Simulation summary

With PET-MAD-S 1.6 (machine-learned potential), we obtain for GaBP2 in P3m1 (at 3 GPa) a mean lattice thermal conductivity at 300 K of 72.67 W/(m K), a lattice thermal conductivity across the c axis at 300 K of 75.83 W/(m K), a lattice thermal conductivity along the c axis at 300 K of 66.35 W/(m K) and a mean lattice thermal conductivity at 300 K with a single isotope of each element of 78.52 W/(m K).
With r2SCAN, we obtain for SnPb2S3 in P-3m1 (remark: doubtful: the gap is so narrow that the bands may be crossed or inverted) a calculated smallest direct gap of 0.073 eV.
With PBEsol, we obtain for RbO3F in R3m a lowest optical phonon at the zone centre (negative if imaginary) of -162.2 cm⁻¹, a mean electronic relative permittivity of 2.612, a long-wavelength refractive index (mean over directions) of 1.616 and a birefringence (extraordinary less ordinary index) of -0.367.
With PBEsol, we obtain for L10 AuCu in P4/mmm (at 3 GPa) a calculated band gap of 0.00 eV.
Calculations on Al3Ag in R-3m with PBEsol yield a volume of 16.3 Å³ per atom.
With PBE, we obtain for Ga3Pt2 in P-3m1 ((0001) plane strained biaxially by -0.75%) a density of states within about 0.2 eV of the Fermi level of 0.225 states/eV per atom.
Calculations on Mo2WNb in Fm-3m with r2SCAN yield a bulk modulus of 262 GPa.
With rigid-ion Morse (force field), we obtain for Li2O in Fm-3m a lowest optical phonon at the zone centre (negative if imaginary) of 487.4 cm⁻¹.